| Compound | System | Theory | Remark | Co 2p3/2 CLS relative to the substrate component [eV] | Co 2p3/2 initial-state shift vs. the substrate line [eV] | Screening component of the substrate-referenced cobalt 2p3/2 binding-energy shift [eV] |
|---|---|---|---|---|---|---|
| bare Co(0001) | surface Co atom (bonded to 9 Co, and to O of the adsorbate; 0.2 Å above the adsorbate-free surface's top heavy atom) beside intact adsorbed MeOH, coverage 1.19 per nm² | r²SCAN ΔSCF on r²SCAN+rVV10 geometries | about the mean of a spin-split line | -0.10 | -0.16 | 0.06 |